LAK on r²SCAN geometries predicts that an O atom (bonded to 2 In and 1 Zn; 1.74 Å from the defect) at interstitial H (charge +1; as a hydroxyl; nearest metals Zn at 2.5 Å, In at 2.6 Å, Zn at 2.6 Å, In at 2.8 Å and In at 3.0 Å) in low-density non-crystalline InGaZnO$_4$ (mass density 4.75 g/cm³) (remark: such values missed their lab check; a learned potential made the glass) has an electric quadrupole coupling constant C_Q of the O-17 nucleus of -2.02 MHz.